Computed values

- atomic N adsorbed on α-cristobalite SiO2(101) with 4.9 Si-CH3 per nm², coverage of 0.61 nm⁻²: r2SCAN+rVV10 (remark: at best metastable, as a reacted form is lower in r2SCAN+rVV10) closest nonbonded contact between adsorbate N and surface H 2.61 Å